DFT results

At the LDA on r²SCAN geometries level, slip on (110) with slip vector [001] in tantalum (space group Im-3m) (remark: not checked against measurements) shows an unstable stacking fault energy γ$_{usf}$ with relaxation only normal to the slip plane of 1713 mJ/m². According to B3LYP-D4/C-PCM, the third intermediate in the aqueous cleavage of the Si-N bond of Si(NH2)2F-NHSiH3 (a cluster model of silicon nitride) by HCl (3 further explicit waters, etchant at 1 mol/L, its parts already together, associative path; at this point: adduct) has a Si(central)–N(leaving) bond length of 1.942 Å, a silicon–oxygen distance in the new bond of 1.649 Å and a new bond–leaving group bond angle of 95 deg. According to r²SCAN, Gd- and F-doped o-Hf$_{0.5}$Zr$_{0.5}$O$_{2}$ (Pca2₁), Gd on 3.12% of cation sites and F on 1.56% of anion sites (stress-free, one quasi-random Zr16Hf15GdO63F cell, uniform polarization reversal with the polar and spacer layers swapping roles) (remark: not checked against measurements; another path to the same state is lower) has a polarization reversal barrier of 71.2 meV per formula unit. According to HSE, H$_{\mathrm{i}}$ diffusion in w-aluminum nitride (path: the lowest for long-range travel along one line, charge -1) (remark: not checked against measurements) has a lowest eigenvalue of the saddle-point elastic dipole tensor relative to the orientation-averaged ground state (positive for lattice expansion) of -10.5 eV, an intermediate principal component of the activation elastic dipole, saddle point minus orientation-averaged ground state (positive if it expands the crystal) of 6.9 eV and a highest principal value of the activation elastic dipole tensor (saddle point minus orientation-averaged ground state, positive for expansion) of 6.9 eV.